Simulation summary

compound; symmetry; system; theory; result
rutile WO2; P42/mnm; -; WC; mean density of states in a window of roughly ±0.2 eV centred on EF 0.299 states/eV per atom
Ag2Au; P-3m1; -; GGA-PBEsol; "mean density of states in a window of roughly ±0.2 eV centred on EF 0.278 states/eV per atom; average Fermi velocity 12.76 10⁵ m/s"
ordered Zr0.5Ti0.5Si2; Amm2; -; GGA-PBE; mean density of states in a window of roughly ±0.2 eV centred on EF 0.226 states/eV per atom
hcp Y; P63/mmc; (10-10) surface, 15.6 Å film; GGA-PBEsol; mean density of states in a window of roughly ±0.2 eV centred on EF 1.924 states/eV per atom